{"compound": "TS for inward diffusion of N at Sc-terminated ScSi(010)", "system": "axes c < a < b, the most weakly bound atom of an adsorbed layer of 10.3 N atoms/nm² (6 per cell), with the others left on the surface, between its most stable site on the surface and that up to 2.15 Å deep", "method": "rev-vdW-DF2", "Δr_max of the host atoms (due to all N in the cell) [Å]": 1.74, "total host strain energy E_strain from all N atoms in the cell [eV]": 4.47}
{"compound": "subsurface interstitial O under the Ru(10-11) surface", "system": "the most weakly bound atom of an adsorbed layer of 4.5 O atoms/nm² (3 per cell), with the others left on the surface, most stable site up to 2.15 Å deep", "method": "rev-vdW-DF2", "Δr_max of the host atoms (due to all O in the cell) [Å]": 0.57, "total host strain energy E_strain from all O atoms in the cell [eV]": 2.10}
{"compound": "atomic fluorine occupying a subsurface interstice of nickel/silicon-terminated NiSi(010)", "system": "axis convention b < a < c, θ(F) = 1.7 nm⁻², preferred site between 2.15 and 4.3 Å deep", "method": "rev-vdW-DF2", "maximum atomic displacement d_max in the host [Å]": 0.86, "energy penalty for host lattice deformation [eV]": 2.59}
{"compound": "subsurface interstitial C under the Mo(100) surface", "system": "1.3 C atoms/nm², most stable site 2.15 to 4.3 Å deep", "method": "rev-vdW-DF2", "maximum atomic displacement d_max in the host [Å]": 0.50, "energy penalty for host lattice deformation [eV]": 1.54}